Computed values

We ran HISS on V2ZrHfGe2 in I4mm, #107 and found that its density of states within about 0.2 eV of the Fermi level is 0.352 states/eV per atom, its shear modulus (Hill average) is 96.47 GPa, its Young's modulus (Hill average) is 243.9 GPa, its elastic constant C11 is 239.7 GPa, its elastic constant C12 is 178.1 GPa and its elastic constant C13 is 93.77 GPa.

We ran HISS+SOC on CuAuSb2 in Amm2, #38 and found that its density of states within about 0.2 eV of the Fermi level is 0.255 states/eV per atom and its mean Fermi velocity is 8.614 10⁵ m/s.